* monoclinic strontium triarsenide (SrAs3) in C2/m, No. 12, Ge_As defect (6-fold site), with 8.33% germanium: DFT-HSE06 density of states within about 0.4 eV of the Fermi level 0.114 states/eV per atom
* monoclinic Pt5Pd3Si2Ge6 in Pm, No. 6, V_Pt× defect (next to 4 Ge, 2 Pd, 2 Pt and 2 Si), 32-atom host supercell: DFT-r2SCAN density of states within about 0.4 eV of the Fermi level 0.265 states/eV per atom
* monoclinic Cr2Y2CSi2 in C2/m, No. 12, Cr_Y× defect, 28-atom host supercell: DFT-r2SCAN (remark: doubtful: the cells may be in different spin or electronic states, so their differences needn't come from the stated change) density of states within about 0.4 eV of the Fermi level 0.441 states/eV per atom
* TiNi2Cu in P4/mmm, Pt substituting for Ni, 25% Pt: DFT-HSE06 density of states within about 0.4 eV of the Fermi level 0.292 states/eV per atom
* triclinic W2Nb2S7Se in P1, No. 1: DFT-r2SCAN density of states within about 0.4 eV of the Fermi level 0.448 states/eV per atom
* cubic SnCu4Sb in F-43m, No. 216, Mg_Sn defect, 1 out of 4: WC density of states within about 0.4 eV of the Fermi level 0.318 states/eV per atom
* V5Ga2C3 in R-3m, neutral V vacancy (site 3 of 3), 40-atom cell: DFT-r2SCAN density of states within about 0.4 eV of the Fermi level 0.467 states/eV per atom
* trigonal PdBaSbO6 in P312, No. 149, Pd_i× defect, 27-atom host supercell: DFT-HSE06 density of states within about 0.4 eV of the Fermi level 0.099 states/eV per atom
* cubic AuMg7 in Fm-3m, No. 225: BEEF-vdW (remark: doubtful) density of states within about 0.4 eV of the Fermi level 0.485 states/eV per atom
* trigonal Sn2Al3RuY3 in P31m, No. 157: rev-vdW-DF2 density of states within about 0.4 eV of the Fermi level 0.387 states/eV per atom
* Sc2SbSe in Pnma, Sn substituting for Sb, 1 in 8: r2SCAN+SOC density of states within about 0.4 eV of the Fermi level 0.478 states/eV per atom
* 4Hb-TaS2 in P63/mmc, Sb substituting for Ta (site 1 of 2), 1 in 12: r2SCAN+D3(BJ) density of states within about 0.4 eV of the Fermi level 0.505 states/eV per atom
* tetragonal Ni4YSb2 in P42/mnm, No. 136, V_Sb× defect, 28-atom host supercell: HSEsol density of states within about 0.4 eV of the Fermi level 0.491 states/eV per atom
* V3Al in Pm-3n, Nb substituting for Al, 1 in 8: DFT-PBEsol density of states within about 0.4 eV of the Fermi level 1.355 states/eV per atom
* Ga2AlN2P in P3m1, neutral N vacancy (next to 3 Al and 1 Ga), 24-atom cell: DFT-PBEsol density of states within about 0.4 eV of the Fermi level 0.177 states/eV per atom
* Zr3Pt2AuAl3 in P31m, Pd substituting for Pt, 1 in 6: HISS density of states within about 0.4 eV of the Fermi level 0.360 states/eV per atom